Calculated properties

Formula	Space group	Case	Theory	Remark	Result
gaseous Mo(NtBu)2Br2	-	name: dibromobis(tert-butylimido)molybdenum	ωB97M-V without VV10//ωB97X-D3(BJ)	not checked against measurements	isotropic static electronic polarizability 30.8 Å3
alpha-quartz SiO2	-	Cu_i-Sn_Si complex, defect charge of +1	r²SCAN	-	O Bader charge (one atom, 3.3 Å from the defect center) -1.58 e; mean QTAIM charge q(O) of 2 atoms 3.4 Å from the centre of the defect -1.63 e; Si Bader charge (one atom, 3.5 Å from the defect center) 3.25 e; O Bader charge (one atom, 3.6 Å from the defect center) -1.63 e; Si Bader charge (one atom, 4.0 Å from the defect center) 3.25 e; mean QTAIM charge q(Si) of 2 atoms 4.1 Å from the centre of the defect 3.25 e
P on the Al site at the coincidence interface between Al3Sc(111) and N-terminated TiN(111)	-	0.87 nm² of interface per solute atom, surface cell ratio 1:4, relative rotation 0°, residual TiN strain -3.4% / -3.4%	r²SCAN	not checked against measurements; an idealized interface, with no sites tried inside the TiN; the conductor would break within itself first	free-surface segregation energy from a substitutional site in bulk Al3Sc (negative if bound), solute on the Al3Sc fracture surface -1.27 eV
polar orthorhombic (Pca21) ZrO2 with uncompensated vacancies on 3.12% of the O sites	-	stress-free, Zr32O62 cell, uniform polarization reversal through the tetragonal structure	r²SCAN+rVV10	not checked against measurements	polarization switching barrier 43.7 meV per formula unit; ΔE between final and initial polarization states, E_final − E_initial, with dopants kept on their original sites 0.1 meV per formula unit; ½ΔP on switching, c-axis component 55.6 μC/cm²
aluminum- and fluorine-doped TiO2 anatase (2 Al in place of titanium and 2 F in place of oxygen in 8 formula units)	-	energetically preferred among sampled configurations, mechanically free	PBEsol	the same calculation in r2SCAN+rVV10 missed its lab check; these methods wrongly put other TiO2 phases below rutile	relative phase energy E − E(rutile) 3.8 meV per formula unit
gaseous Ir(thd)	-	name: (2,2,6,6-tetramethyl-3,5-heptanedionato)iridium	binary-encounter-Bethe (BEB) theory on Hartree-Fock orbitals with an ωB97M-V threshold	not checked against measurements; Hartree-Fock's electronic state may differ from DFT's	Maxwellian-averaged ionization rate coefficient at an electron temperature of 2 eV 1.8e-15 m³/s; Maxwellian-averaged ionization rate coefficient at an electron temperature of 3 eV 1e-14 m³/s; Maxwellian-averaged ionization rate coefficient at an electron temperature of 5 eV 5.3e-14 m³/s; Maxwellian-averaged ionization rate coefficient at an electron temperature of 10 eV 2.5e-13 m³/s
SiH2(NHtBu)2 adsorbed on hydroxylated hexagonal La2O3(0001), with 10.0 OH per nm²	-	adsorbed without dissociation, 0.83/nm²	r²SCAN+rVV10	one of several forms of this termination; the surface is metastable, as it has a lower form; a bond of the surface opens	deformation energy of the surface 1.55 eV; distortion energy of the adsorbate, E_dist,ads 2.11 eV; interaction energy (E_int) of the distorted fragments, adsorbate and surface -4.88 eV; nonlocal dispersion component of E_ads -0.74 eV
Si3≡Si• dangling bond near the Al2O3/Si(001) interface	-	interface 1 (Al2O3 on the upper Si(001) face), 0.9 Å into the Si	HISS	one site in one model; the same calculation in HSE06 failed its lab check	E_t − E_v (+1/0), Si 0.17 eV; E_t − E_v (0/-1), Si 0.87 eV
amorphous Si3N4 with 4.3 NH2 and 4.3 NH per nm²	-	reaction [C4H11O3Si]* + Ru(tmm)(CO)3 → [C4H11O3Si]Ru(tmm)(CO)2* + CO (Ru(tmm)(CO)3 = tricarbonyl(trimethylenemethane)ruthenium) at a full inhibitor layer of butyltrihydroxysilane (bound by Si(nBu)(OH)3 + NH2* → SiC4H11O3* + NH3; 3.4 per nm²), less one molecule per cell,, 1.16 nm² cell, gas at 10 Pa	transition-state theory on ωB97M-V//r²SCAN+rVV10	not checked against measurements; its edge-sharing tetrahedra may be unusually reactive; one patch of a glass that a learned potential made; the reference layer relaxed to a lower form; the slab has a lower form; with estimated vibrations	log10(r_net / s⁻¹) per site at 150 °C, competing reactions neglected -12.7; log10(r_net / s⁻¹) per site at 250 °C, competing reactions neglected -10.3; log10(r_net / s⁻¹) per site at 350 °C, competing reactions neglected -8.7
polar Pca2₁ Hf0.5Zr0.5O2 containing Ni on 6.25% of cation sites together with compensating O-site vacancies on 3.12% of O sites	-	zero stress, one Hf15Zr15Ni2O62 special quasirandom structure (SQS)	r²SCAN+rVV10	not checked against measurements	average high-frequency dielectric constant ε_∞ 4.86
a-InGaZnO4 with OH coverage of 6.9 nm⁻²	-	Cl atom (bonded to In of the surface; accepting an H bond from O) of reacted HCl (split into Cl (on In) and H (on O)), areal coverage of 0.86 per square nanometer	PBEsol ΔSCF on r²SCAN+rVV10 geometries	not checked against measurements; one small patch, and a learned potential made the glass; the surface is metastable, as it has a lower form; other products may be lower	Cl 2p3/2 XPS chemical shift referenced to the Cl atom bonded to H in the free HCl molecule -3.92 eV
CH3 on fluorinated alpha-Al2O3(0001) with 15.3 bridge-bonded F per nm²	-	adsorbed without dissociation, 0.73/nm²	rev-vdW-DF2//r²SCAN+rVV10	not checked against measurements	adsorption energy (negative if bound) -0.10 eV
interstitial C at the asymmetric 52.2° grain boundary (3 -4 0)/(2 -11 10) (Σ75) in bcc Mo	-	site ranked 3 of 140 from the most stable by a learned potential, 0.67 solute atoms per nm²	PBEsol + Landauer transport	the same calculation in r2SCAN missed its lab check on pure metals' clean boundaries	solute contribution to the specific grain boundary resistance 0.024 fΩ m²; areal resistance 0.930 fΩ m²; mean electron reflection probability for incidence from the (3 -4 0) grain 53.4 %; mean electron reflection probability for incidence from the (2 -11 10) grain 52.7 %; Landauer conductance per unit cross-sectional area 0.5707 ×10¹⁵ S/m²
Ca1 Ge1 Pt1	Pnma	geometry optimized at the r²SCAN level, axis convention b < a < c	r²SCAN + spin-orbit coupling	-	resistivity–mean free path product for transport along a, constant-λ approximation 25.2 ×10⁻¹⁶ Ω m²; (ρ₀λ)_b, constant mean free path 13.7 ×10⁻¹⁶ Ω m²; (ρ₀λ)_c, constant mean free path 21.0 ×10⁻¹⁶ Ω m²; resistivity times electron mean free path (same λ for all states, from the directional mean of the conductivity) 18.7 ×10⁻¹⁶ Ω m²
an O vacancy near the interface of Al2O3 on 4H-SiC(0001)	-	0.8 Å into the amorphous Al2O3 from interface 1, the Si face, (0001), of 4H-SiC against Al2O3, total charge +1, reaction: H in the O vacancy → the vacancy + H on a nearby anion	HISS + transition-state theory with a kT/h prefactor	one path at one site in one model; not checked against measurements	log10 k_f (k_f in s⁻¹, ZPE-corrected) at 125 °C -22.6; log10 k_f (k_f in s⁻¹, ZPE-corrected) at 400 °C -7.9
Cu2O(100) with 5.6 bridging OH per nm² (a model of copper's native oxide)	-	reaction [C4H9S]* + MoCl5 → Cl* + [C4H9S]MoCl4 at a full inhibitor layer of butanethiol (bound by BuSH + OH* → C4H9S* + H2O; 5.6 per nm²), less one molecule per cell,, 1.43 nm² cell, gas at 10 Pa	transition-state theory on rev-vdW-DF2//r²SCAN+rVV10	not checked against measurements; from a constrained structure, not a true saddle; the products lie above the transition state; with estimated vibrations	log10(r_net / s⁻¹) per site at 250 °C, competing reactions neglected -5.2; log10(r_net / s⁻¹) per site at 400 °C, competing reactions neglected -4.3; log10(r_net / s⁻¹) per site at 550 °C, competing reactions neglected -3.7
bare (111)-oriented copper surface	-	Si atom (in SiH3; bonded to 3 H, and to 3 Cu of the surface; one of 2 alike) of reacted Si2H6 (split into 2 × SiH3 (on Cu)), areal coverage of 1.14 per square nanometer	r²SCAN ΔSCF on r²SCAN+rVV10 geometries	not checked against measurements; other products may be lower	vacuum-referenced Si 2p3/2 binding-energy shift (work function of the adsorbate-free surface added) vs. gas-phase Si2H6 (Si bonded to 3 H and Si) -2.14 eV; initial-state term of ΔE_B(Si 2p3/2) relative to Si bonded to 3 H and Si in gaseous Si2H6 (adsorbate-free work function φ added to the surface E_B) 0.85 eV; screening contribution to the Si 2p3/2 binding energy shift with respect to Si bound to 3 H and Si in gaseous Si2H6 (adsorbate-free surface work function added) -2.99 eV
surface reaction SiH2(ads) → SiH(ads) + H(ads) on Co/Si-terminated CoSi(100) with 12.8 Si adatoms per nm²	-	1.17 nm² of surface per periodic cell	harmonic transition-state theory on optB88-vdW//rev-vdW-DF2	the same calculation in rev-vdW-DF2 missed its lab check on clean surfaces' barriers; the surface itself rearranges	log10 k_fwd (s⁻¹) at 200 °C 4.2; log10 k_fwd (s⁻¹) at 300 °C 5.8; log10 k_fwd (s⁻¹) at 400 °C 6.8
gas-phase dissociation SiMe2(tBu) → SiMe(tBu) + CH3	-	-	PBE0-D3(BJ)//ωB97X-D3(BJ)	not checked against measurements	BDE(0 K) 2.87 eV
surface step CH3N(CH3)CHCHN(CH3)CH3* + O* → CH3N(CH3)CHCN(CH3)CH3* + OH* on the (0001) face of cobalt	-	-	rev-vdW-DF2	this method missed its lab check	activation barrier with respect to the separately adsorbed reactants 0.93 eV
Ru (0001), bare	-	benzenethiol adsorbed, cell footprint 1.01 nm²	RPBE//r²SCAN+rVV10	not checked against measurements	molecular adsorption energy (negative if bound) -0.87 eV
C	Fd-3m	C primary knock-on atom (PKA), 4-fold coordinated by C, 184 atoms in the cell, 0 K, knock-on direction ≈3° from [100] and 52° from an outward bond vector, C atom 3.5 Å ahead and 0.2 Å off that line, one run with recoil energy 32.6 eV	PBEsol on r²SCAN geometries	not checked against measurements; run without spin, though a magnetic state lies lower	stored energy of the relaxed damage 17.92 eV
thermal ALD of PtSi on Si-terminated PtSi(011) (axes b < a < c) from Pt(CH3)2(cod), then Si3H8	-	doses: 10 Pa for 2 s then 100 Pa for 10 s, with 5 s purges, cod: 1,5-cyclooctadiene	a mean-field microkinetic model on r²SCAN+rVV10//rev-vdW-DF2 (worse than guessing on published processes)	this model missed its lab check; growth from the precursor alone may be false; the model has no sink for the precursor's carbon, so any that stays limits growth; saturation is unsure, as dense layers rebuild the surface; no growth of PtSi, with solid C favoured; that may be false, as this functional puts deposition too far uphill	net Pt GPC at 300 °C 0.00 atoms/nm²; net Si GPC at 300 °C 0.00 atoms/nm²; net Pt GPC at 400 °C 0.00 atoms/nm²; net Si GPC at 400 °C 0.00 atoms/nm²
defect complex of an oxygen vacancy and an added nitrogen atom near the a-SiO2/a-InGaZnO4 heterointerface (model 2)	-	a-SiO2 side of interface 1, d = 0.4 Å	TASK	one site in one model; one charge is only metastable; the same calculation in HSE06 missed its lab check	Fermi level above the amorphous InGaZnO4 VBM at which charge states +1 and 0 have equal formation energy -0.07 eV
otherwise Br-covered Si(001)-2×1	-	reaction Si2H6(g) → Si2H5* + H* (dissociative adsorption) at the two atoms of one dimer (bare Si and bare Si), 2.36 nm² cell	transition-state theory on r²SCAN+rVV10	this method missed its lab check on barriers	log10 r (r in s⁻¹ per free site), from the gas phase at 1 Torr and 400 °C 4.0; log10 r (r in s⁻¹ per free site), from the gas phase at 1 Torr and 600 °C 3.4; log10 r (r in s⁻¹ per free site), from the gas phase at 1 Torr and 800 °C 3.1; log10 r (r in s⁻¹ per free site), from the gas phase at 1 Torr and 1000 °C 2.9; log10(k/s⁻¹) from the adsorbed state at 400 °C 11.1; log10(k/s⁻¹) from the adsorbed state at 600 °C 11.4
the gas-phase reaction ZnMe(OPh) → ZnMe + OPh	-	-	PBE0-D3(BJ)	not checked against measurements	bond dissociation enthalpy at 298 K 297.6 kJ/mol; entropy change of the reaction at 298 K and 1 bar 154 J/(mol K)
oxygen interstitial (O_i) in amorphous In-Zn oxide with In:Zn = 5:1	-	peroxide configuration when the defect charge is 0, one O coordinated to In at 2.13 and 2.21 Å, the other to In at 2.14, 2.33 and 2.63 Å	HISS	a learned potential made the glass; not checked against measurements, and a related check on crystals missed; a single hole may be bound too weakly; one site in one model	transition level ε(0/−) measured down from the CBM 0.37 eV; transition level ε(−/2−) measured down from the CBM 1.45 eV; acceptor ionization energy (0/−) 2.27 eV; transition level ε(−/2−) measured from the VBM 1.18 eV
TiAlN2	I41/amd	interstitial H, another low site, H next to 1 N, 1.00 Å from the nearest ideal N site	r²SCAN	-	energy quantum of the softest of the three localised hydrogen vibrations with the host held fixed 143 meV; H vibrational energy ħω (middle of three modes, frozen host lattice) 153 meV; energy of the highest of the three local vibrational modes of H in a frozen host lattice 342 meV
adsorbed WF6 on clean InP(110)	-	adsorbed without dissociation, 0.68/nm²	r²SCAN+rVV10	-	length of the shortest adsorbate-to-surface W-P bond 2.71 Å; maximum change in W–F bond length upon adsorption 0.103 Å
clean Si(001)-2×1, strained by +3.0% in its plane, with its top layer of Bi	-	reaction 2 Bi (top layer) → Bi2(g) + a dimer vacancy (desorption of a group V dimer) at the two atoms of one dimer (bare Bi and bare Bi), cell cross-section 2.51 nm² parallel to the surface	rev-vdW-DF2//r²SCAN+rVV10	not checked against measurements; for the first to leave a perfect terrace; its electronic state is in doubt; no saddle was found	activation energy 4.26 eV
an isolated pair of neutral Rb and Pb atoms	-	lowest electronic state found, classical scattering by the repulsive part of the potential, by centre-of-mass energy	scalar-relativistic LDA	not checked against measurements	momentum-transfer cross section at 100 eV 5.67 Å²; momentum-transfer cross section at 300 eV 3.56 Å²; momentum-transfer cross section at 1000 eV 2.01 Å²; momentum-transfer cross section at 3000 eV 1.10 Å²
Pca2_1 Hf0.5Zr0.5O2 (101) slab in vacuum (8 cation layers)	-	[001] polar axis, Hf and Zr on alternating atomic planes, coverage per 37 Å² of 2 OH⁻ (positive face) and 2 H⁺ (negative face)	r²SCAN+rVV10	not checked against measurements; it may have no barrier to the lower form; only metastable	average Bader charge per cation in cation layer 1 from the P+ surface 2.62 e; average Bader charge per cation in cation layer 2 from the P+ surface 2.66 e; average Bader charge per cation in cation layer 3 from the P+ surface 2.67 e; average Bader charge per cation in cation layer 4 from the P+ surface 2.67 e; average Bader charge per cation in cation layer 5 from the P+ surface 2.67 e; average Bader charge per cation in cation layer 6 from the P+ surface 2.66 e